{"compound": "InGa₃P₄", "space_group": "R3m, no. 160", "system": "under biaxial strain of +1.5% in the (0001) plane", "method": "GGA-PBEsol", "lowest optical phonon at the zone centre (negative if imaginary) [cm⁻¹]": 52.16}
{"compound": "C15 ZrMo₂", "system": "under biaxial strain of +1.6% in the (001) plane", "method": "r²SCAN", "lowest optical phonon at the zone centre (negative if imaginary) [cm⁻¹]": 163.9}